With RPBE, we obtain for Cr at the coincidence interface of Mo(001) with TiN(001) (one solute atom per 0.79 nm², matched at 8:9 surface cells, rotated by 45°, TiN strained by -0.7% and -0.7%) (remark: the same calculation in r2SCAN missed its lab check; an idealized interface, with no sites tried inside the TiN) a Rice-Wang change in the work of separation per solute atom (negative if embrittling) (solute on the TiN fracture surface) of 3.19 eV. With RPBE//rev-vdW-DF2, we obtain for Si₂H₆* → SiH₃SiH₂* + H* on Ir(211) at an hfac precoverage of 1.6 nm⁻² (1.82 nm² cell, hfac: hexafluoroacetylacetonate) (remark: a bond is so stretched that an adsorbate may be little more than its pieces) a reverse activation barrier from the separately adsorbed products of 3.22 eV.